## InMe3 adsorbed on α-quartz SiO2(0001) with 9.7 geminal silanols per nm², coverage 0.70 per nm², intact
CCSD(T)-corrected RPA+rSE//r2SCAN+rVV10 results
remark: not checked against measurements; the cluster correction is less sure than usual
adsorption energy, defined as E(adsorbate/surface) − E(surface) − E(free adsorbate): -0.63 eV